{"formula": "Ca(NH2)2 (calcium amide)", "sg": "P21/c", "case": "hole carriers", "xc": "HSE06+SOC", "Seebeck coefficient (1e+18 cm⁻³ doping, 600 K) [μV/K]": 782, "Seebeck coefficient (1e+19 cm⁻³ doping, 600 K) [μV/K]": 584, "Seebeck coefficient (1e+20 cm⁻³ doping, 600 K) [μV/K]": 387, "Seebeck coefficient (1e+21 cm⁻³ doping, 600 K) [μV/K]": 197}
{"formula": "AgBO2 (silver metaborate)", "sg": "Cc", "case": "mobile electrons", "xc": "HSE06+SOC", "Seebeck coefficient (1e+18 cm⁻³ doping, 600 K) [μV/K]": -564, "Seebeck coefficient (1e+19 cm⁻³ doping, 600 K) [μV/K]": -367, "Seebeck coefficient (1e+20 cm⁻³ doping, 600 K) [μV/K]": -180, "Seebeck coefficient (1e+21 cm⁻³ doping, 600 K) [μV/K]": -52}
{"formula": "PtP2O6", "sg": "Pmna", "case": "holes", "xc": "r2SCAN+SOC", "remark": "The holes are so heavy that they may hop rather than move in bands, which the calculation assumes", "Seebeck coefficient (1e+18 cm⁻³ doping, 600 K) [μV/K]": 810, "Seebeck coefficient (1e+19 cm⁻³ doping, 600 K) [μV/K]": 612, "Seebeck coefficient (1e+20 cm⁻³ doping, 600 K) [μV/K]": 413, "Seebeck coefficient (1e+21 cm⁻³ doping, 600 K) [μV/K]": 214}
{"formula": "ordered Ga0.875Al0.125As", "sg": "F-43m", "case": "mobile electrons", "xc": "r2SCAN+SOC", "Seebeck coefficient (1e+18 cm⁻³ doping, 600 K) [μV/K]": -258, "Seebeck coefficient (1e+19 cm⁻³ doping, 600 K) [μV/K]": -135, "Seebeck coefficient (1e+20 cm⁻³ doping, 600 K) [μV/K]": -120}